DFT results

underdense amorphous InGaZnO$_{4}$ of density 4.75 g/cm³, Ga atom (bonded to 5 O; 3.07 Å from the defect) at an O vacancy holding one H (charge +1; as H on metal; the missing O was bonded to 2 In and 1 Zn; nearest metals In at 1.7 Å, In at 2.4 Å, Ga at 3.1 Å, Zn at 3.3 Å and In at 3.6 Å) / LAK on r2SCAN geometries (remark: such values missed their lab check; a learned potential made the glass) / quadrupole coupling C_Q of ⁷¹Ga -16.6 MHz